Simulation summary

At the HSE06 + spin-orbit coupling level, Ge-III shows an intrinsic Seebeck coefficient along the a axis at 600 K of -269 μV K⁻¹, an intrinsic Seebeck coefficient along the a axis at 900 K of -217 μV K⁻¹, a thermoelectric power of the undoped crystal parallel to the c axis at 600 K of -453 μV K⁻¹ and a thermoelectric power of the undoped crystal parallel to the c axis at 900 K of -266 μV K⁻¹.